Simulation summary

According to LDA, ZrNbCN in P4/mmm has a formation energy of -1.35 eV/atom.

At the EAM (force field) level, AgPtCuAl in Pmmm (remark: doubtful: it relaxed to a cell whose proportions differ from the given one's by over 8%) shows a minimum optical phonon frequency ω_min at the Γ point (imaginary modes negative) of 106.7 cm^-1.

At the HSE level, TiAu₄ in I4/m shows a minimum optical phonon frequency ω_min at the Γ point (imaginary modes negative) of 68.16 cm^-1.

According to HSE, MgPbC₄N₄S₄ in I4̄ has a calculated band gap of 2.98 eV.